DFT results

According to r2SCAN, MgTeO4 (Cmmm) has a density of 5.38 g/cm³, an energy above competing phases of 21 meV/atom and a cohesive energy of 4.31 eV/atom.

As measured, CuI (F-43m) has a hole mass of 1.4 m_e (from emission band temperature shift, exciton-electron collision emission). According to r²SCAN, averaged at 300 K, copper(I) iodide-IV has a mean hole mass of 1.39 mₑ.

At the HSE06 level, tetragonal InSn₂Br₅ (indium tin bromide) (I4/mcm) shows a theoretical least direct gap of 2.92 eV.

At the r2SCAN level, orthorhombic Ca-Ac-Pd compound Ca₂AcPd (Pnma) shows a density of 5.09 g/cm³ and a cohesive energy of 3.36 eV/atom.

According to r²SCAN+D4, orthorhombic HgLuSeI (Cmcm) has a hole mass in the lightest direction of 0.24 mₑ, a holes' distance to the next band at their edge of 1.02 eV, a ratio of the heaviest to the lightest electron mass within the layers of 4.5 and an electron mass in the lightest direction within the layers of 0.29 mₑ.

According to HSE06, orthorhombic LiHf₂N₃ (lithium hafnium nitride) (Cmcm) has a theoretical least direct gap of 1.82 eV and a density of 8.45 g/cm³.

According to PBEsol, hexagonal Zn₂Pt₃O₈ (zinc platinum oxide) (P6₃mc) (temperature: 300) has a lattice thermal conductivity in its best direction at 300 K by the Boltzmann equation in PBEsol of 19.93 W/(m K), a mean lattice thermal conductivity with one isotope of each element at 300 K by the Boltzmann equation in PBEsol of 15.33 W/(m K), a share of the heat-carrying phonons' scattering that is by four-phonon collisions at 300 K by the Boltzmann equation in PBEsol of 6 % and a free path beyond which half of the heat is carried at 300 K by the Boltzmann equation in PBEsol of 85.1 nm.

According to HSE06, monoclinic CsPO₃ (cesium metaphosphate) (P2₁/c) has a theoretical least direct gap of 7.31 eV.

According to vdW-DF3-opt2, Na5Li3O4 (P-42m) has a magnetic moment of 0.00 μB/atom.

According to HSE06, trigonal MoAsTeSe (P3̄m1) has a theoretical least direct gap of 1.54 eV.

At the r2SCAN level, tetragonal Tc-Al compound TcAl₂ (I4/mmm) shows a density of 5.87 g/cm³, an energy above competing phases of 68 meV/atom, a cohesive energy of 4.93 eV/atom and a states at Fermi level of 0.66 per eV per atom.

According to r2SCAN, Ca3PbSn2 (P4/mmm) has a theoretical band gap of 0.00 eV.